Simulation summary

Pb2ZrTiO6 (space group R3m), Fe on Zr's site | r2SCAN | distance from the Fe atom to its nearest neighbour, O (charge +1): 1.79 Å | displacement of the Fe atom from the lattice site (charge +1): 0.19 Å | distance from the Fe atom to its nearest neighbour, O (charge -1): 1.90 Å | displacement of the Fe atom from the lattice site (charge -1): 0.16 Å | distance from the Fe atom to its nearest neighbour, O (charge -2): 1.98 Å | displacement of the Fe atom from the lattice site (charge -2): 0.10 Å